Formula & Space group & System & Functional & Remark & Formation energy [eV] \\
\hline
Ga₄TeS₃ & P3m1, trigonal & neutral Ga-site vacancy (VGa) (site 1 of 4), 32-atom cell, from the pure elements & rVV10 & - & 2.55 \\
AgAlSiTe₄ & I4̄, tetragonal & neutral Si-site vacancy (VSi), 35-atom cell, from the pure elements & DFT-PBEsol & - & 2.26 \\
In₄GaP₂As₃ & P1, triclinic & neutral Ga-on-P antisite (GaP) (next to 2 Ga and 2 In), 30-atom cell, from the pure elements & DFT-r2SCAN & doubtful & 1.99 \\
Cu₃Zn & C2/m, monoclinic & neutral Cu-site vacancy (VCu) (site 1 of 3), 32-atom cell, Zn-rich & DFT-PBEsol & - & 0.95 \\
Ti4As3 & I-43d & neutral As interstitial, 28-atom cell, As-rich & DFT (LDA) & doubtful: it includes the strain energy of another functional's geometry & 3.60 \\
TaNb₃W₃Mo & R3m, rhombohedral & neutral Mo-on-Nb antisite (MoNb) (next to 6 Nb and 2 W), 32-atom cell, from the pure elements & r2SCAN+SOC & - & -0.29 \\
Mg₁₄NbCu & P6̄m2, hexagonal & neutral Mg-site vacancy (VMg) (next to 10 Mg and 2 Nb), 48-atom cell, from the pure elements & PET-OMat-S (machine-learned potential) & - & 1.40 \\
Sc6Ge2PS3 & C2/m & neutral Ge vacancy, 36-atom cell, from the pure elements & DFT-r2SCAN & - & 2.16 \\
Sc₆IrAg₅ & C2/m, monoclinic & neutral Ir-on-Ag antisite (IrAg) (site 2 of 3), 36-atom cell, from the pure elements & DFT-PBEsol & - & -1.44 \\
InGa₅AsSb₅ & P2, monoclinic & neutral Ga-site vacancy (VGa) (site 1 of 3), 24-atom cell, from the pure elements & MACE-MPA-0 (machine-learned potential) & - & 1.44 \\
Sc₃Zn₂Ga & P4/mmm, tetragonal & neutral Sc-site vacancy (VSc) (next to 4 Ga and 4 Zn), 24-atom cell, from the pure elements & PET-MAD-S 1.6 (machine-learned potential) & - & 1.53 \\
ScGeSbSe₄ & R3m, rhombohedral & neutral Se-site vacancy (VSe) (next to 3 Ge), 28-atom cell, from the pure elements & rev-vdW-DF2 & - & 2.41 \\